DFT results

Formula & Symmetry & System & Method & Result \\
\hline
Ni₅Cu₂Au₂ & Immm, no. 71 & +2% equibiaxial strain in (001) & PET-OMat-S (machine-learned potential) & E_strained − E_unstrained 8.231 meV/atom; ⟨σ∥⟩ (tension positive) 5.195 GPa \\
Y₃ScPt₄Ag₄ & Cm, no. 8 & +1.2% uniaxial strain parallel to [100] & PET-MAD-S 1.6 (machine-learned potential) & E_strained − E_unstrained 0.697 meV/atom; stress along the uniaxial loading direction (positive for tension) 0.967 GPa \\
Pr₂Fe₂O₃Se₂ & I4/mmm, no. 139 & -1.5% equibiaxial strain in (001) & PET-OMat-S (machine-learned potential) & E_strained − E_unstrained 5.032 meV/atom; ⟨σ∥⟩ (tension positive) -3.038 GPa \\
SC16 GaAs & - & +2.4% biaxial (001) strain at constant perpendicular cell length & GAM & E_strained − E_unstrained 8.117 meV/atom; ⟨σ∥⟩ (tension positive) 2.482 GPa \\
scheelite-type YVO4 & I41/a & -4.5% uniaxial strain along [001], other dimensions held & SevenNet-0 (machine-learned potential) & E_strained − E_unstrained 16.79 meV/atom; stress along the uniaxial loading direction (positive for tension) -10.27 GPa \\
Sr2Au4AgSn3 & P-4m2 & +2% biaxial strain in the (001) plane, other dimensions held & PET-OMat-S (machine-learned potential) & E_strained − E_unstrained 6.766 meV/atom; ⟨σ∥⟩ (tension positive) 2.051 GPa \\
inverse perovskite Ti₃AlN & - & +3% biaxial (111) strain at constant perpendicular cell length & r²SCAN & E_strained − E_unstrained 26.39 meV/atom; ⟨σ∥⟩ (tension positive) 9.636 GPa \\
orthorhombic Ta₃N₅ & - & sheared by +2.25% between the [001] and [010] axes & PET-OMat-S+D3(BJ) (machine-learned potential) & E_strained − E_unstrained 2.344 meV/atom; shear stress τ 2.686 GPa \\
Pd₈Ga₆SnGe & R3, no. 146 & +0.5% equibiaxial strain in (0001) & PET-OMAD-S (machine-learned potential) & E_strained − E_unstrained 0.443 meV/atom; ⟨σ∥⟩ (tension positive) 0.912 GPa \\
In₃Ga₂P₂As₃ & Imm2, no. 44 & -3.6% biaxial (010) strain at constant perpendicular cell length & PET-OMat-S (machine-learned potential) & E_strained − E_unstrained 31.36 meV/atom; ⟨σ∥⟩ (tension positive) -5.767 GPa \\
InGaAl₃Sb₅ & R3m, no. 160 & +3% equibiaxial strain in (0001) & PET-OMat-S (machine-learned potential) & E_strained − E_unstrained 16.20 meV/atom; ⟨σ∥⟩ (tension positive) 2.637 GPa \\
NbMoW₅ & Cm, no. 8 & +1.5% equibiaxial strain in (001) & MACE-MPA-0 (machine-learned potential) & E_strained − E_unstrained 10.65 meV/atom; ⟨σ∥⟩ (tension positive) 6.880 GPa \\
Zr₄RuSi₄ & C2/m, no. 12 & sheared by +3.6% between the [010] and [001] axes & PET-OMat-S (machine-learned potential) & E_strained − E_unstrained 9.239 meV/atom; shear stress τ 4.754 GPa \\
Si3GeC2 & Cmc21 & +1% uniaxial strain along [100], other dimensions held & MACE-MPA-0 (machine-learned potential) & E_strained − E_unstrained 0.926 meV/atom; stress along the uniaxial loading direction (positive for tension) 2.206 GPa \\
Mg₂InSbO₆ & R3, no. 146 & -1% uniaxial strain parallel to [0001] & PET-OMAD-S (machine-learned potential) & E_strained − E_unstrained 0.697 meV/atom; stress along the uniaxial loading direction (positive for tension) -1.988 GPa \\
W4Se5Te3 & P3m1 & -1% biaxial strain in the (0001) plane & rev-vdW-DF2 & E_strained − E_unstrained 3.094 meV/atom; ⟨σ∥⟩ (tension positive) -2.010 GPa \\